Calculated properties

- α-cristobalite SiO2(101) with 4.9 single silanols per nm², reaction O-V(NMe2)3* → O-V(NMe2)(NMeCH2)* + HNMe2 (hydrogen transfer between ligands; following O-H* + V(NMe2)4 → O-V(NMe2)3* + HNMe2; the grafted V is bonded to one O of the surface), 1.63 nm² cell: ωB97M-V//r²SCAN+rVV10 with a CCSD(T) cluster correction (remark: not checked against measurements; the reference surface isn't in its lowest form) energy required to desorb the gaseous product 0.98 eV